Computed values

Within DFT-r2SCAN, an O atom (bonded to 3 In and 1 Ga; 3.24 Å from the defect) at an O vacancy (charge 0; the missing O was bonded to 3 In and 1 Zn; nearest metals Zn at 1.6 Å, In at 1.6 Å, In at 2.3 Å, In at 2.5 Å and Ga at 3.6 Å) in amorphous form of InGaZnO4 (remark: not checked against measurements; a learned potential made the glass; with the core hole its sign may differ) is found to have an O 1s binding energy shift in the initial-state approximation, relative to the O mean in the pristine film of 0.16 eV and an initial-state O 1s core-level shift (CLS) from the same atom's binding energy in the pristine structure of -0.09 eV.